Computed values

We ran r2SCAN on CdCu$_2$Se$_4$Si (No. 31) and found that its DOS-weighted average of E − E$_{VBM}$ over occupied Se 4p states is -3.77 eV. When MoTiVW (No. 216) is calculated with r2SCAN, the unscreened Drude ħω_p is 4.59 eV, the position of the lowest plasmon resonance is 10.57 eV, the solar-weighted absorptance of an optically thick sample is 38 %, the luminous transmittance T$_{lum}$ for a 10 nm thin film is 19 % and the interband ε$_2$ averaged over 800–2500 nm is 53. When CaMg2Pd9 (P4/mmm) is calculated with r2SCAN, the λ at the reflectance dip is 480 nm and the R at the reflectance dip is 53 %. When CaH$_6$NaY (No. 174) is calculated with r2SCAN with spin–orbit coupling, the valence-band spin splitting is 0.00 meV and the spin splitting Δ$_{CB}$ is 9 meV. When CuFe$_3$Nb$_2$ (No. 194) is calculated with r2SCAN, the real permittivity ε′ at 633 nm is -5.1 and the imaginary permittivity ε″ at 633 nm is 31. When FORu (No. 84) is calculated with r2SCAN, the magnetization M is 0.00 μB/atom. We ran r2SCAN on Mo$_2$RuV$_3$ (No. 65) and found that its real permittivity ε′ at 633 nm is 0.02 and its imaginary permittivity ε″ at 633 nm is 34. We ran r2SCAN+rVV10 shifted to the HSE06 gap on Al$_2$As$_4$Ba$_2$Sr (No. 12) and found that its calculated optical absorption onset relative to E$_g$ is 0.44 eV, its direct absorption edge (α = 10 μm⁻¹) is 2.22 eV, its α at 589 nm (direct transitions only) is 6.4 per μm and its ideal PCE at 0.5 μm absorber thickness (direct transitions only) is 17.3 %. We ran r2SCAN+rVV10 on Cd$_2$HgMgS$_4$ (No. 121) and found that its elastic modulus c$_{11}$ is 73.2 GPa, its elastic modulus c$_{12}$ is 56.0 GPa, its elastic modulus c$_{13}$ is 56.2 GPa, its elastic modulus c$_{33}$ is 74.5 GPa, its elastic modulus c$_{44}$ is 24.9 GPa and its elastic modulus c$_{66}$ is 24.9 GPa. We ran r2SCAN on the 119Sn Mössbauer resonance in GeLa$_2$Ni$_4$Sn$_3$ (No. 115) and found that its average Mössbauer isomer shift (IS) referenced to CaSnO$_3$ or SnO$_2$ is 1.72 mm/s. When Ba$_6$Sr$_5$ (No. 71) is calculated with r2SCAN, the ΔH$_f$ is 0.04 eV per atom. When C6H11NO3S (C2) is calculated with r2SCAN+rVV10, the ΔH$_f$ is -0.39 eV per atom. We ran r2SCAN+U on CoO$_7$P$_2$Zn (No. 5) and found that its ΔH$_f$ is -2.20 eV per atom. We ran r2SCAN+rVV10 on C$_{14}$H$_{18}$BrNO$_3$S (No. 2) and found that its ΔH$_f$ is -0.17 eV per atom. We ran r2SCAN on CrIrNi$_3$ (No. 11) and found that its DOS at E$_F$ with SOC is 1.12 per eV per atom and its cohesion energy calculated with SO coupling is 4.71 eV per atom. We ran r2SCAN on ScAs3O9 (Cc) and found that its [10$\bar{1}$]-direction electron mass is 0.62 mₑ, its effective mass of electrons along the crystallographic b axis is 0.63 mₑ and its electron effective mass at 22° from [101] is 0.74 mₑ. When EuC2O2N2 (R3c, rhombohedral) is calculated with r2SCAN shifted to the HSE06 gap, the ordinary refractive index at 589 nm is 2.98 and the c-axis refractive index at 589 nm is 2.34. We ran r2SCAN+rVV10 shifted to the HSE06 gap on BiCl$_6$CsK$_2$ (No. 15) and found that its direct absorption edge (α = 1 μm⁻¹) is 4.83 eV, its calculated optical absorption onset relative to E$_g$ is 0.03 eV, its direct absorption edge (α = 10 μm⁻¹) is 5.00 eV, its α at 589 nm (direct transitions only) is 0.00 per μm and its ideal PCE at 0.5 μm absorber thickness (direct transitions only) is 0.0 %. We ran r2SCAN on Au$_2$CuMn (No. 225) and found that its ΔH$_f$ is -0.19 eV per atom. We ran r2SCAN on Ni2IrZn8 (C2/m) (remark: metallic, and in good metals electrons carry most of the heat) and found that its bulk modulus divided by modulus of rigidity is 2.74, its compressional wave velocity is 4.61 km/s, its transverse acoustic velocity is 2.28 km/s, its mean sound speed is 2.56 km/s, its Debye temperature is 325 K and its minimum lattice thermal conductivity κ$_{min}$ is 0.92 W/(m K). We ran r2SCAN on the 99Ru Mössbauer resonance in Ba$_2$O$_2$RuSe$_2$ (No. 12) and found that its Ru Mössbauer shift δ (w.r.t. Ru metal) is -0.39 mm/s, its quadrupolar coupling constant at the Ru nucleus is -0.48 mm/s, its principal component of the electric field gradient at the ruthenium site is -6.20 ×10²¹ V/m² and its EFG asymmetry parameter η at the Ru site is 0.19. We ran HSE06 on GePtSr (No. 109) and found that its calculated band gap is 0.00 eV. We ran r2SCAN+rVV10 on Ra2Cd2P3 (C2/m) and found that its average net Bader charge per Ra atom is 1.37 e, its average net Bader charge per Cd atom is 0.48 e and its average net Bader charge per P atom is -1.24 e. We ran r2SCAN on AlMo$_6$Sn (No. 200) and found that its atomic volume is 15.9 Å³/atom.